At the MACE-MPA-0 (machine-learned potential) level, SrIn2As2 (P63/mmc) (-3.6% uniaxial strain along [11-20], other dimensions held) shows an E_strained − E_unstrained of 9.715 meV per atom and a stress along the uniaxial loading direction (positive for tension) of -3.036 GPa.
According to MACE-MPA-0 (machine-learned potential), the barium hafnium titanium oxide Ba₃HfTi₂O₉ (Cm) (-2.25% biaxial (001) strain at constant perpendicular cell length) has an E_strained − E_unstrained of 13.77 meV per atom and a mean in-plane stress σ_∥ (positive = tensile) of -7.509 GPa.
At the PBEsol level, the indium gallium aluminum antimonide In₃GaAl₂Sb₆ (Cm) ((100) plane strained biaxially by +1.6%) shows an E_strained − E_unstrained of 4.543 meV per atom and a mean in-plane stress σ_∥ (positive = tensile) of 1.408 GPa.
According to PET-OMAD-S+D3(BJ) (machine-learned potential), Hg₆S₂Se₃Te (P3m1) (+2% biaxial (0001) strain at constant perpendicular cell length) has an E_strained − E_unstrained of 8.028 meV per atom and a mean in-plane stress σ_∥ (positive = tensile) of 2.203 GPa.
According to MACE-MPA-0 (machine-learned potential), ordered Mg₀.₃₇₅Zn₀.₆₂₅S₀.₅Se₀.₅ (Pm) (under uniaxial strain of +0.75% in the [010] direction) has an E_strained − E_unstrained of 0.264 meV per atom and a stress along the uniaxial loading direction (positive for tension) of 0.483 GPa.
At the GFN1-xTB (tight binding) level, ordered Ga₀.₅Al₀.₅P (P3m1) (under uniaxial strain of -1% in the [1-100] direction) shows an E_strained − E_unstrained of 0.702 meV per atom and a stress along the uniaxial loading direction (positive for tension) of -1.031 GPa.
According to PET-OMat-S (machine-learned potential), the Co-Ni-Al compound CoNiAl₃ (R3m) ((0001) plane strained biaxially by -1%) has an E_strained − E_unstrained of 1.740 meV per atom and a mean in-plane stress σ_∥ (positive = tensile) of -2.032 GPa.
According to PET-OMAD-S (machine-learned potential), the lanthanum rhenium oxide La₂ReO₅ (I4/m) (under uniaxial strain of -0.5% in the [110] direction) has an E_strained − E_unstrained of 0.209 meV per atom and a stress along the uniaxial loading direction (positive for tension) of -0.891 GPa.
At the PBE level, the indium gallium arsenide InGa₂As₃ (I-4m2) ((001) plane strained biaxially by +2.4%) shows an E_strained − E_unstrained of 7.448 meV per atom and a mean in-plane stress σ_∥ (positive = tensile) of 1.951 GPa.
According to r2SCAN, the zirconium titanium niobium nitride ZrTi₃NbN₅ (I4mm) ((001) plane strained biaxially by -1.2%) (remark: doubtful) has an E_strained − E_unstrained of 7.088 meV per atom.
According to MACE-MPA-0 (machine-learned potential), Ga3AlN2As2 (Cmm2) (+1% biaxial strain in the (001) plane, other dimensions held) (remark: doubtful: it relaxed to a cell whose proportions differ from the given one's by over 8%) has an E_strained − E_unstrained of 1.507 meV per atom and a mean in-plane stress σ_∥ (positive = tensile) of 1.432 GPa.
According to PBE, the indium nitride InN ((11-20) plane strained biaxially by -1.5%) has an E_strained − E_unstrained of 4.612 meV per atom and a mean in-plane stress σ_∥ (positive = tensile) of -3.029 GPa.
At the PET-OMat-S (machine-learned potential) level, CaCO3 (Pnma) (+2% biaxial strain in the (010) plane) shows an E_strained − E_unstrained of 2.953 meV per atom and a mean in-plane stress σ_∥ (positive = tensile) of 1.786 GPa.
According to PET-MAD-S 1.6 (machine-learned potential), V2W3N5 (P-6m2) (+2.4% uniaxial strain along [0001]) has an E_strained − E_unstrained of 10.01 meV per atom and a stress along the uniaxial loading direction (positive for tension) of 14.23 GPa.
At the PBEsol level, a two-dimensional crystal of ordered Sn₀.₅Ge₀.₅Bi₂Te₄ (uniaxial strain of +2% parallel to the shortest primitive vector, no Poisson relaxation) shows an E_strained − E_unstrained of 2.155 meV per atom and a uniaxial stress (tension positive) of 1.555 N/m.
According to optB88-vdW, P2Se5 (Fdd2) (+1.2% biaxial strain in the (100) plane) has an E_strained − E_unstrained of 0.572 meV per atom and a mean in-plane stress σ_∥ (positive = tensile) of 0.239 GPa.